Crystal; Symmetry; System; Theory; Remark; Result
AlAg2Ca5; Fmmm; Al-site Sn (Sn_{Al}), 1 in 4; HSE06 hybrid DFT; -; DOS within ~0.4 eV of E_F 0.541 states/eV per atom
GaNb2C MAX phase; P6_3/mmc; Ga-site Ge (Ge_{Ga}), 1 in 8; HSE12; -; DOS within ~0.4 eV of E_F 0.290 states/eV per atom
SnZrNb2S8; P3m1; -; DFT-LDA; -; DOS within ~0.4 eV of E_F 0.353 states/eV per atom
HfTi2SnS8; P2/m; neutral Hf interstitial, 24-atom cell; rev-vdW-DF2; -; DOS within ~0.4 eV of E_F 0.442 states/eV per atom
MoW5V6; C2/m; W-site Nb (Nb_{W}) (site 2 of 3), 1 in 10; r2SCAN meta-GGA; -; DOS within ~0.4 eV of E_F 0.947 states/eV per atom
NiMnSe3; R-3; -; mBEEF; not the ground state; "DOS within ~0.4 eV of E_F 0.507 states/eV per atom; spin polarization near the Fermi level 17.80 %; largest single-site spin moment (m_max) 3.663 μ_B"
MgPd2Ga; Fm-3m; In substituting for Mg, 1 in 8; DFT (PBEsol); -; DOS within ~0.4 eV of E_F 0.388 states/eV per atom
Y8As3PS4; R-3m; neutral As-on-S antisite (site 1 of 2), 32-atom cell; DFT (PBEsol); -; DOS within ~0.4 eV of E_F 0.295 states/eV per atom